Calculated properties

At the PBEsol level, a neutral Sn vacancy (site 2 of 3) in Sr2PdNi3Sn4 in P-4m2 (30-atom cell) shows an average DOS within approximately ±0.4 eV of the Fermi level of 0.678 states/eV per atom.

At the HSE12 level, a neutral Ba vacancy in rhombohedral Al1 Ba1 Pd2 in R-3m, #166 (52-atom host supercell) shows an average DOS within approximately ±0.4 eV of the Fermi level of 0.372 states/eV per atom.

According to HSE03, trigonal Hf2 N6 W3 Zr1 in P3, #143 has an average DOS within approximately ±0.4 eV of the Fermi level of 0.125 states/eV per atom.

According to HISS, monoclinic Bi2 La5 Te4 Y1 in C2, #5 has an average DOS within approximately ±0.4 eV of the Fermi level of 0.436 states/eV per atom and a formation energy referenced to the Immm phases of Y3BiTe2 and La3BiTe2 of 4.325 meV atom⁻¹.

At the PBEsol level, Hf substituting for Y (15-fold site) in Y3Pd2Si3 in P21/m (1 in 12) shows an average DOS within approximately ±0.4 eV of the Fermi level of 0.524 states/eV per atom.

At the PBEsol level, a neutral Mn antisite on the Rh site in tetragonal Mn1 Rh2 Ti1 in P4/mmm, #123 (32-atom host supercell) shows an average DOS within approximately ±0.4 eV of the Fermi level of 0.585 states/eV per atom, a spin polarization P close to the Fermi level of 29.56 %, a total magnetic moment per cell of 37.75 μ_B and a highest spin moment of any atom of 3.818 μ_B.

According to HSE12, a neutral Al vacancy (8-fold site) in monoclinic Al3 C3 Hf4 Ta2 in C2/c, #15 (24-atom host supercell) has an average DOS within approximately ±0.4 eV of the Fermi level of 0.340 states/eV per atom.

According to r²SCAN+SOC, substitutional Hf on the Y site in tetragonal Sn9 Sr1 Y2 in P4/mmm, #123 (sublattice concentration 1/4) has an average DOS within approximately ±0.4 eV of the Fermi level of 0.470 states/eV per atom.

At the r2SCAN level, substitutional Pb on the Ag site (13-fold site) in hexagonal Ag2 Sn1 in P-62m, #189 (sublattice concentration 1/18) shows an average DOS within approximately ±0.4 eV of the Fermi level of 0.309 states/eV per atom.

According to PBEsol, orthorhombic Au2 Ga1 Sn2 in Cmc2_1, #36 has an average DOS within approximately ±0.4 eV of the Fermi level of 0.286 states/eV per atom.

According to HSE06, a neutral Bi antisite on the Ge site in monoclinic Bi2 Ge1 Te1 Y4 in P2/m, #10 (32-atom host supercell) has an average DOS within approximately ±0.4 eV of the Fermi level of 0.151 states/eV per atom.

At the r²SCAN+D3(BJ)+SOC level, a neutral N vacancy (site 4 of 5) in monoclinic C1 Hf8 N7 in P2/m, #10 (32-atom host supercell) shows an average DOS within approximately ±0.4 eV of the Fermi level of 0.241 states/eV per atom.

According to HSE06, substitutional Nb on the Au site in purple plague (AuAl2) (sublattice concentration 1/8) has an average DOS within approximately ±0.4 eV of the Fermi level of 0.250 states/eV per atom.

According to SG4, substitutional In on the Mo site in A15 Mo3Ge (sublattice concentration 1/24) has an average DOS within approximately ±0.4 eV of the Fermi level of 0.542 states/eV per atom.

At the HSE06 level, substitutional Al on the As site (next to 6 Cr and 3 Ti) in hexagonal As1 Cr1 Ti1 in P-62m, #189 (sublattice concentration 1/9) shows an average DOS within approximately ±0.4 eV of the Fermi level of 0.348 states/eV per atom, a spin polarization P close to the Fermi level of -73.84 % and a highest spin moment of any atom of 1.754 μ_B.

According to r²SCAN+SOC, substitutional In on the Mg site (next to 4 Mg and 4 Zr) in cubic Mg2 Rh1 Zr1 in F-43m, #216 (sublattice concentration 1/16) has an average DOS within approximately ±0.4 eV of the Fermi level of 0.754 states/eV per atom.